Calculated properties

tetragonal AuAg2In (space group I-4m2, No. 119) by PBEsol (remark: without LO-TO splitting) -> highest-frequency Γ mode without LO–TO splitting 154 cm-1
orthorhombic AlBNSb (space group Pmm2, No. 25) by HISS+SOC -> density of states within about 0.2 eV of the Fermi energy 0.183 states/eV per atom, average electron speed at the Fermi level 8.881 10⁵ m/s
BeCd3TeS3 (space group R3m) by PET-MAD-S 1.6 (machine-learned potential) -> enthalpy of formation -0.77 eV atom⁻¹
rhombohedral AuF3 (space group R-3m, No. 166) by r2SCAN -> volume per atom 17.8 Å^3/atom